Calculated properties

In experiments on unstrained CdS (P63mc), the band gap is 2.5 eV (298 K). With PBEsol, we obtain for cadmium sulfide [No. 194] ((11-20) biaxial strain, ε_∥ = +3%, ε_⊥ = 0) (remark: doubtful: the gap is so narrow that the bands may be crossed or inverted) a calculated band gap of 0.11 eV.